* reaction Al(CH3)3* → Al(CH3)2* + CH3* on Al/Sc-terminated Al3Sc(111) precovered with 8.6 Cl per nm², slab cell with a surface area of 1.16 nm²: optB88-vdW//rev-vdW-DF2 (remark: the same calculation in rev-vdW-DF2 missed its lab check on clean surfaces' barriers) activation barrier from the adsorbed reactant 1.18 eV, energy of the transition state relative to the gas-phase reactant 0.50 eV
* gas-phase dissociative ionization e⁻ + Me2O → OCH3⁺ (rearranged) + CH3 + 2 e⁻, parent molecule: dimethyl ether: PBE0-D3(BJ)//ωB97X-D3(BJ) thermochemical threshold energy at 0 K 10.72 eV
* low-cristobalite SiO2(101) (single-silanol coverage: 4.9 nm⁻²), cell's unreacted O-H bonds (5, held in place) around the step O-H* + GaMe3 → O-GaMe2* + CH4, 1.6 nm² per periodic cell: PBEsol Born charges (remark: not checked against measurements; rough, from few k-points) summed infrared intensity of their stretches (before the step, field normal to the surface) 34 km/mol
* aqueous cleavage of the Si-As bond of Si(OH)3-AsH2 (a cluster model of arsenic-doped silicon) by OH⁻, 1 M etchant, 3 more waters treated explicitly, associative channel: ωB97M-V/C-PCM//B3LYP-D4 (remark: this method missed its lab check) Gibbs energy barrier at 25 °C (largest rise from the reactants or any minimum reached first) 57.3 kJ/mol, log10 of the Eyring rate per bond in s⁻¹ (25 °C, 1 mol/L of etchant) 2.8